The band of the symmetric C-H stretch of CH3 bonded to Si (3 modes per cell) at the reacting site after the step SiMe3(NMe2) → SiMe3* + NMe2* on α-Al2O3(0001) surface without adsorbates (1.4 nm² surface cell) was studied in rev-vdW-DF2 (remark: the product may have lower forms), where its average bond length for the stretching mode equals 1.104 angstrom.
Si replacing Mo at the coincidence heterointerface of the tetragonal polymorph of MoSi2, (110) face, and the N-terminated (0001) face of WC-prototype TaN (antisite areal density 1/0.71 nm⁻², 4:9 coincidence-site supercell, twisted by 0.1°, with 2.8% and 2.5% strain on TaN) was studied in RPBE (remark: not checked against measurements; an idealized interface, with no sites tried inside the TaN), where its lowest segregation energy, referenced to a substitutional site in bulk MoSi2 (negative values favour segregation) equals -4.72 eV.
Within ωB97M-V//ωB97X-D3(BJ), the gas-phase electron-impact dissociative ionization RuO2H + e⁻ → H⁺ + RuO2 + 2e⁻ (remark: not checked against measurements; unsure, as CCSD(T) disagrees) is found to have a thermodynamic threshold energy at 0 K of 15.89 eV.
the elementary step AlH(CH3)2* → Al(CH3)2* + H* at the Al/Ni-terminated (110) surface of NiAl was studied in rev-vdW-DF2 (remark: this method puts whole depositions too far uphill), where its ΔE of reaction with adsorbates at infinite separation equals -0.10 eV.
Within r2SCAN+rVV10, the band of the rock of CH3 bonded to O (4 modes per cell) at the reacting site after the step O-H* + SiPh(OMe)3 → O-SiPh(OMe)2* + MeOH on α-cristobalite SiO2(101) with 4.9 single silanols per nm² (1.6 nm² cell) (remark: not checked against measurements; the product may have lower forms) is found to have an IR band intensity per simulation cell (electric field along the surface normal) of 9.3 km/mol.
Within DFT-r2SCAN, hydrogen diffusing interstitially in dinickel silicide in Pnma, no. 62 (H at the maximum of the energy profile for [010] diffusion, with 2 Ni and 1 Si as neighbors) is found to have a d_min(H-Ni) of 1.56 angstrom, a d_min(H-Si) of 1.80 angstrom, a shortest distance from H to any Ni site of the undistorted host lattice of 1.35 angstrom and a hydrogen hopping distance of 1.49 angstrom.
Within RPBE on rescaled rev-vdW-DF2 geometries, one Sc-for-Si substitution 4.4 Å deep in C54-type TiSi2(111) with Si termination (unit cell with a < b < c) (remark: the same calculation in rev-vdW-DF2 missed its lab check on pure metals; the clean surface is partly reconstructed) is found to have a Sc_Si defect formation energy with chemical potentials from solid Sc and solid Si of 1.01 eV.
Within HSE06 on r2SCAN geometries, an In atom (bonded to 6 O; 3.35 Å from the defect) at interstitial H (charge +1; as a hydroxyl; nearest metals Zn at 2.4 Å, In at 2.6 Å, Ga at 2.6 Å, In at 2.8 Å and In at 3.1 Å) in amorphous In-Ga-Zn oxide (In:Ga:Zn = 5:1:3) (remark: such values missed their lab check, which had only other elements; a learned potential made the glass) is found to have a ¹¹⁵In nuclear quadrupole coupling constant (C_Q) of -190 MHz.